compound; space group; system; theory; remark; result
lanthanum iron aluminum germanide LaFeAl₄Ge₂; R3̄m, rhombohedral; -; SevenNet-l3i5 (machine-learned potential); -; "shear modulus (Hill average) 28.83 GPa; Young's modulus (Hill average) 77.72 GPa; elastic constant C11 125.8 GPa; elastic constant C12 66.33 GPa; elastic constant C13 66.04 GPa; elastic constant C33 118.7 GPa"
SrLaIr4Ge4; Cmmm; -; DFT-PBEsol; -; theoretical band gap 0.00 eV
ZrWIr6; P4/mmm; -; DFT-PBEsol; -; phonon-limited resistivity at 300 K 9.0 μΩ cm
1T-VSe₂; -; -; r²SCAN+rVV10; -; theoretical band gap 0.00 eV
scandium antimonide Sc₂Sb; P4/nmm, tetragonal; -; HSEsol; -; density of states within about 0.4 eV of the Fermi level 0.633 states/eV per atom
ZrZnAl2; P4/mmm; at 1.5 GPa; DFT-PBEsol; -; volume 16.2 Å³/atom
potassium lithium zinc sulfide KLiZnS₂; I4̄m2, tetragonal; -; DFT-PBEsol; -; formation energy -1.15 eV/atom
MgCu₂SiSSe₃; Cm, monoclinic; -; DFT-r2SCAN; without LO-TO splitting; highest zone-center phonon frequency 462 cm-1
TiCr₂ intermetallic; Fd3̄m, cubic; +1% strain applied along the [111] axis; DFT-HSE06; -; theoretical band gap 0.00 eV
aluminum oxide Al₂O₃; Pnnm, orthorhombic; -; DFT-PBEsol; -; lowest optical phonon at the zone centre (negative if imaginary) 52.85 cm⁻¹
Mg₄Se₃Te; Cm, monoclinic; -; DFT-r2SCAN; -; volume 28.0 Å³/atom
Ti₄AlN₂S; P6̄m2, hexagonal; -; rSCAN; -; volume 12.6 Å³/atom